Computed values

CaCuGeO4·H2O (space group P21/c) by r2SCAN => calculated direct band gap 1.82 eV
Ag-Ga compound AgGa5 (space group #65) by r2SCAN => ρ × λ (worst axis) 7.76 ×10⁻¹⁶ Ω m²
Cu6VWSe8 (copper vanadium tungsten selenide) (space group #216) by r2SCAN shifted to the HSE06 gap => α at 589 nm (direct transitions only) 1.1 per μm, ideal PCE at 0.5 μm absorber thickness (direct transitions only) 27.1 %
Rb4MgU3O12 (rubidium magnesium uranium oxide) (space group #229) by r2SCAN => formation energy from the elements -2.95 eV per atom